Computed values

Q: What does PBEsol on r²SCAN geometries give for V migration by the interstitial mechanism in TiSi in Pnma (axes b < c < a) (remark: not checked against measurements)?
A: The Em along [010] is 0.49 eV, the migration energy for three-dimensional diffusion is 0.68 eV and the formation energy of the highest transition state for V migration, referenced to bulk V is 4.89 eV.

Q: What does RPBE on r²SCAN geometries give for In migration by the vacancy mechanism in ZrB2 in P6/mmm (on Zr's site, paired with a vacancy of Zr) (remark: not checked against measurements; activation energies built on it missed their lab check)?
A: The in-plane migration barrier, (001) plane is 5.08 eV, the upper bound on the 3D migration barrier is 8.13 eV and the highest saddle-point energy for solute jumps, relative to the most stable solute–vacancy pair is 0.85 eV.

Q: What does optB86b-vdW on r²SCAN geometries give for interstitial Ir (Ir_i) diffusion in Ti2CN in I41/amd, tetragonal (ordered alloy) (remark: not checked against measurements)?
A: The Em along [100] is 0.72 eV, the migration energy for three-dimensional diffusion is 1.05 eV and the formation energy of the highest transition state for Ir migration, referenced to bulk Ir is 10.30 eV.

Task: estimate the optB86b-vdW on r²SCAN geometries result for vacancy-mediated migration of Rh in RuAl in Pm-3m, cubic (substituting for Ru, as a complex with a vacant Ru site) (remark: not checked against measurements; activation energies built on it missed their lab check).
Answer: migration energy for three-dimensional diffusion 2.18 eV and highest saddle-point energy for solute jumps, relative to the most stable solute–vacancy pair 2.15 eV

Q: What does r2SCAN meta-GGA give for interstitial Pt (Pt_i) diffusion in zircon-type HfSiO4 (path: the lowest for long-range travel along one line, charge 0) (remark: not checked against measurements)?
A: The diffusion energy barrier is 0.81 eV, the migration volume ΔVm = ∂Em/∂P is 2.0 Å3, the dE_m/dε for in-plane biaxial strain, (001) plane (ε > 0 in tension) is -71 meV/%, the smallest signed change in migration barrier per unit tensile strain over all orientations, uniaxial stress along [100] is -35 meV/% and the maximum strain derivative of the migration barrier over orientations, uniaxial stress along [100] (tensile strain positive) is -32 meV/%.

Task: estimate the r2SCAN meta-GGA result for vacancy-mediated migration of Cd in Mo3Si in Pm-3n, cubic (substituting for Mo, as a complex with a vacant Mo site) (remark: not checked against measurements; an upper bound; activation energies built on it missed their lab check).
Answer: Em along [010] 3.61 eV, upper bound on the 3D migration barrier 3.92 eV and highest saddle-point energy for solute jumps, relative to the most stable solute–vacancy pair 2.06 eV

Task: estimate the RPBE result for diffusion of the interstitial C along the Σ11 (113)[1-10] symmetric tilt grain boundary in fluorite NiSi2 (remark: not checked against measurements; some host atoms leave their sites in the lowest form).
Answer: Em along [1-10] 1.44 eV, Em along [33-2] 1.55 eV, lowest activation energy for migration along the boundary minus that in the bulk 0.99 eV and migration barrier in the easiest direction minus the bulk's, plus the segregation energy -0.90 eV

Task: estimate the RPBE on r²SCAN geometries result for vacancy-mediated migration of Na in TaN in P-62m, hexagonal (substituting for Ta, as a complex with a vacant Ta site) (remark: not checked against measurements; activation energies built on it missed their lab check).
Answer: in-plane migration barrier, (001) plane 3.77 eV, upper bound on the 3D migration barrier 4.15 eV and highest saddle-point energy for solute jumps, relative to the most stable solute–vacancy pair 1.15 eV

Q: What does r2SCAN meta-GGA give for vacancy-mediated migration of Ag in PtAl2 in Fm-3m, cubic (substituting for Al, as a complex with a vacant Al site) (remark: not checked against measurements; activation energies built on it missed their lab check)?
A: The migration energy for three-dimensional diffusion is 1.03 eV and the highest saddle-point energy for solute jumps, relative to the most stable solute–vacancy pair is 0.59 eV.

Q: What does PBEsol on r²SCAN geometries give for Ge migration by the interstitial mechanism in TiSi2 in Cmcm (axes a < c < b) (remark: not checked against measurements)?
A: The Em along [001] is 1.37 eV, the in-plane migration barrier, (010) plane is 1.72 eV, the migration energy for three-dimensional diffusion is 1.83 eV, the formation energy of the highest transition state for Ge migration, referenced to bulk Ge is 6.02 eV, the energy of the true interstitial relative to the lowest-energy configuration, in which it occupies a host site is 1.18 eV and the Em for the direct interstitial mechanism, solute never residing on a host site is 1.05 eV.

Q: What does optB86b-vdW on r²SCAN geometries give for interstitial Pd (Pd_i) diffusion in MoSi2 in I4/mmm, tetragonal (remark: not checked against measurements)?
A: The in-plane migration barrier, (001) plane is 2.92 eV and the upper bound on the 3D migration barrier is 3.48 eV.

Task: estimate the r2SCAN meta-GGA result for diffusion of the pair of substitutional S and a vacancy on Si sites along the coincidence interface of tetragonal MoSi2(110) with Ti(0001) (matched at 4:9 surface cells, rotated by 0.1°, Ti strained by 2.8% and 2.5%) (remark: this method missed its lab check; an idealized interface).
Answer: Em along [-111] 3.39 eV, migration barrier in the plane, perpendicular to [-111] 3.39 eV, lowest activation energy for migration along the boundary minus that in the bulk 2.24 eV and migration barrier in the easiest direction minus the bulk's, plus the segregation energy -0.06 eV

Q: What does RPBE on r²SCAN geometries give for Ag migration by the vacancy mechanism in Ni2Si in Pnma (on Ni's site, paired with a vacancy of Ni, axes b < a < c) (remark: not checked against measurements; activation energies built on it missed their lab check)?
A: The Em along [010] is 1.10 eV, the upper-bound migration barrier for diffusion in the (001) plane is 1.28 eV, the upper bound on the 3D migration barrier is 1.48 eV and the highest saddle-point energy for solute jumps, relative to the most stable solute–vacancy pair is 1.09 eV.

Q: What does RPBE on r²SCAN geometries give for vacancy-mediated migration of Sb in CuAl2 in I4/mcm, tetragonal (substituting for Al, as a complex with a vacant Al site) (remark: not checked against measurements; an upper bound; activation energies built on it missed their lab check)?
A: The Em along [001] is 0.68 eV, the upper-bound migration barrier for diffusion in the (110) plane is 0.76 eV, the upper bound on the 3D migration barrier is 0.92 eV and the highest saddle-point energy for solute jumps, relative to the most stable solute–vacancy pair is 0.57 eV.

Q: What does r2SCAN meta-GGA give for diffusion of the interstitial O along the Σ11 (113)[1-10] symmetric tilt grain boundary in L12 Al3Sc (remark: not checked against measurements)?
A: The Em along [1-10] is 1.08 eV, the Em along [33-2] is 1.53 eV, the lowest activation energy for migration along the boundary minus that in the bulk is 0.49 eV and the migration barrier in the easiest direction minus the bulk's, plus the segregation energy is -0.65 eV.

Task: estimate the r2SCAN meta-GGA result for vacancy-mediated migration of Ga in Hf in P63/mmc, hexagonal (substituting for Hf, as a complex with a vacant Hf site) (remark: not checked against measurements).
Answer: in-plane migration barrier, (001) plane 0.90 eV, upper bound on the 3D migration barrier 1.04 eV, highest saddle-point energy for solute jumps, relative to the most stable solute–vacancy pair 0.82 eV and vacancy–solute binding energy, positive for attraction 0.06 eV

Task: estimate the r2SCAN meta-GGA result for diffusion of the interstitial C along the coincidence interface of tetragonal MoSi2(110) with N-terminated TiN(111) (matched at 4:9 surface cells, rotated by 0.1°, TiN strained by 0.9% and 0.6%) (remark: this method missed its lab check; an idealized interface; some host atoms leave their sites in the lowest form).
Answer: Em along [-111] 2.12 eV, migration barrier in the plane, perpendicular to [-111] 2.12 eV, lowest activation energy for migration along the boundary minus that in the bulk 1.60 eV and migration barrier in the easiest direction minus the bulk's, plus the segregation energy -2.01 eV

Q: What does RPBE on r²SCAN geometries give for vacancy-mediated migration of Ge in ZrSi2 in Cmcm, orthorhombic (replacing Si, paired with a vacancy on the Si sublattice, axis lengths c < a < b) (remark: not checked against measurements; activation energies built on it missed their lab check)?
A: The in-plane migration barrier, (010) plane is 1.14 eV, the upper bound on the 3D migration barrier is 1.77 eV and the highest saddle-point energy for solute jumps, relative to the most stable solute–vacancy pair is 0.89 eV.

Task: estimate the optB86b-vdW on r²SCAN geometries result for vacancy-mediated migration of Ta in HfB2 in P6/mmm, hexagonal (substituting for Hf, as a complex with a vacant Hf site) (remark: not checked against measurements; activation energies built on it missed their lab check).
Answer: in-plane migration barrier, (001) plane 7.20 eV, upper bound on the 3D migration barrier 8.95 eV and highest saddle-point energy for solute jumps, relative to the most stable solute–vacancy pair 7.20 eV

Task: estimate the PBEsol on r²SCAN geometries result for vacancy-mediated migration of Rh in RuSi in Pm-3m, cubic (substituting for Ru, as a complex with a vacant Ru site) (remark: not checked against measurements; an upper bound; sensitive to the numerical settings; activation energies built on it missed their lab check).
Answer: migration energy for three-dimensional diffusion 4.08 eV and highest saddle-point energy for solute jumps, relative to the most stable solute–vacancy pair 3.24 eV

Task: estimate the HSE06 hybrid DFT result for interstitial Pd (Pd_i) diffusion in MgO in Fm-3m, cubic (path: the lowest for long-range travel, charge 0) (remark: not checked against measurements).
Answer: diffusion energy barrier 0.33 eV, migration volume ΔVm = ∂Em/∂P 0.5 Å3, biaxial strain sensitivity of the activation energy for migration, (001) plane, tension positive, signed minimum over orientations -36 meV/%, dE_m/dε for in-plane biaxial strain, (001) plane (ε > 0 in tension, max. over orientations) 50 meV/%, smallest signed change in migration barrier per unit tensile strain over all orientations, uniaxial stress along [110] -25 meV/% and maximum strain derivative of the migration barrier over orientations, uniaxial stress along [110] (tensile strain positive) 42 meV/%

Task: estimate the optB86b-vdW on r²SCAN geometries result for V migration by the vacancy mechanism in TiB2 in P6/mmm (on Ti's site, paired with a vacancy of Ti) (remark: not checked against measurements; activation energies built on it missed their lab check).
Answer: in-plane migration barrier, (001) plane 6.09 eV, upper bound on the 3D migration barrier 8.68 eV and highest saddle-point energy for solute jumps, relative to the most stable solute–vacancy pair 6.09 eV